DFT results

compound, case, theory, remark, energy of the transition state relative to the gas-phase reactant [eV]
dissociation of adsorbed Ru(CH₂CHCHCH₂)(CO)₃ into adsorbed Ru(CH₂CHCHCH)(CO)₃ and H on NH-precovered Ru(0001) (7.5 NH per nm²), 1.59 nm² cell, rev-vdW-DF2, this method missed its lab check on clean surfaces' barriers; the layer has a lower arrangement that the search missed, -2.39
bond scission (CH₃)₃CNH₂* → CH₃C(CH₂)(CH₃)NH₂* + H* on Mo(110) bearing 1.1 coadsorbed toluene per nm², 1.75 nm² cell, rev-vdW-DF2, this method missed its lab check on clean surfaces' barriers; any barrier to entering the layer is left out, -0.53
reaction RhCp(CO)2* → Rh(CO)2* + (Cp)* on Rh(211) precovered with 1.7 (Cp) per nm², 1.78 nm² cell, RPBE//rev-vdW-DF2, "the layer rearranges into a higher form than its reference, and a lower one may exist; the search may have missed a lower arrangement of the layer", -0.91